Compound, Symmetry, Case, Functional, Density of states within about 0.2 eV of the Fermi level [states/eV per atom], Mean Fermi velocity [10⁵ m/s]
hexagonal WN, P6_3mc, at 8 GPa, r2SCAN, 0.643, 4.228